DFT results

Crystal & Case & Functional & Remark & Bond strength (BDE, 0 K) [eV] \\
\hline
gas-phase dissociation GaF3(OMe2) → GaF2(OMe2) + F & - & ωB97M-V//ωB97X-D3(BJ) & not checked against measurements & 5.54 \\
the gas-phase dissociation SiMe(NCO) → SiMe + NCO & - & PBE0-D3(BJ)//ωB97X-D3(BJ) & not checked against measurements & 4.75 \\
the gas-phase dissociation Rh(C4H6) → Rh + 1,3-C4H6 & ligand: butadiene & ωB97M-V//ωB97X-D3(BJ) & not checked against measurements; a ground state's spin is unsure; an atom's spin-orbit lowering may be too small & 2.10 \\
cleavage of the RuH(CO)₄–H bond in gas-phase RuH₂(CO)₄ & - & ωB97M-V//ωB97X-D3(BJ) & not checked against measurements & 3.12 \\
gas-phase dissociation Ti(vinyl)Cl3 → Ti(vinyl)Cl2 + Cl & - & ωB97M-V//ωB97X-D3(BJ) & not checked against measurements & 3.81 \\
cleavage of the SiN–H bond in gas-phase HNSi & parent molecule: iminosilylene & PBE0-D3(BJ)//ωB97X-D3(BJ) & not checked against measurements & 5.32 \\
gas-phase dissociation AlMe(SiH3) → Al(SiH3) + CH3 & - & CCSD(T)//ωB97X-D3(BJ) & not checked against measurements & 2.01 \\
cleavage of the SnI₃–H bond in gas-phase SnHI₃ & - & PBE0-D3(BJ)//ωB97X-D3(BJ) & not checked against measurements & 2.52 \\
cleavage of the TiCl(OH)–Cl bond in gas-phase TiCl₂(OH) & - & r2SCAN-D4//ωB97X-D3(BJ) & not checked against measurements & 4.85 \\
gas-phase dissociation Mo(NtBu)2Me2 → Mo(NtBu)Me2 + NtBu & - & B2GP-PLYP-D3(BJ)//ωB97X-D3(BJ) & not checked against measurements; the double hybrid and the other functionals disagree & 5.74 \\
cleavage of the CH–Br bond in gas-phase CHBr & - & CCSD(T)//ωB97X-D3(BJ) & not checked against measurements; a ground state's spin is unsure; spin-contaminated & 3.27 \\
the gas-phase dissociation GeMeBr2 → GeBr2 + CH3 & - & B2GP-PLYP-D3(BJ)//ωB97X-D3(BJ) & not checked against measurements & 1.29 \\
gas-phase dissociation AlCl(OMe) → AlCl + OCH3 & - & CCSD(T)//ωB97X-D3(BJ) & not checked against measurements & 2.85 \\
gas-phase dissociation Hf(OMe)3(SMe) → Hf(OMe)2(SMe) + OCH3 & - & ωB97M-V//ωB97X-D3(BJ) & not checked against measurements & 5.19 \\
the gas-phase dissociation Zr(OiPr)3 → Zr(OiPr)2 + OiPr & - & ωB97M-V//ωB97X-D3(BJ) & not checked against measurements; a ground state's spin is unsure; spin-contaminated & 5.19 \\
cleavage of the WF₂–S bond in gas-phase WSF₂ & - & PBE0-D3(BJ)//ωB97X-D3(BJ) & not checked against measurements; a ground state's spin is unsure & 5.42 \\